First-principles data

PBEsol + Boltzmann transport with a constant mean free path gives PdSbSe (P213) (r2SCAN structure) (remark: the same calculation in r2SCAN missed its lab check; the mean Hall coefficient's sign depends on the scattering that is assumed) an ordinary RH (295 K, B → 0) of 4.45 ×10⁻¹⁰ m³/C.
r2SCAN with spin–orbit coupling + Boltzmann transport with a constant relaxation time predicts that LuMo6S8 (R-3) (r2SCAN structure) (remark: the same calculation in r2SCAN missed its lab check on Hall coefficients for a constant mean free path; so anisotropic that a polycrystal's value can lie far from the mean) has an ordinary Hall effect (OHE) coefficient in a weak a-axis magnetic field at 295 K (negative for electrons) of 14.1 ×10⁻¹⁰ m³/C, a 295 K low-field ordinary Hall coefficient (B along c, electrons negative, holes positive) of 39.4 ×10⁻¹⁰ m³/C and an orientationally averaged weak-field ordinary Hall coefficient at 295 K of 22.5 ×10⁻¹⁰ m³/C.